aqueous cleavage of the Si-O bond of Si(C2H5)(OH)2-OSiH3 (a cluster model of a low-k film or a silane's monolayer) by acid hydrolysis with H3O⁺, 3 additional explicit water molecules, 1 M etchant, associative mechanism by PBE0-D3(BJ)/SMD//B3LYP-D4 (remark: this method missed its lab check; probably too high, as the hydronium must stay beside the bond) → free energy of activation ΔG_act (25 °C, max. rise from reactants or any prior minimum) 91.3 kJ/mol, lg(k/s⁻¹) per bond from Eyring theory at 25 °C and c(etchant) = 1 mol/L -3.2
aqueous oxidation of the Si-Si bond of SiH(OH)-Si on an edge of a ten-atom cage cut from silicon and capped with H, as on a (100) face (a cluster model of silicon) by peracetic acid, 3 extra explicit H2O, [etchant] = 1 M, multistep oxidation pathway by r2SCAN-D4/SMD//B3LYP-D4 (remark: this method missed its lab check; a lower path may exist) → free energy of activation ΔG_act (25 °C, max. rise from reactants or any prior minimum) 59.8 kJ/mol, lg(k/s⁻¹) per bond from Eyring theory at 25 °C and c(etchant) = 1 mol/L 2.3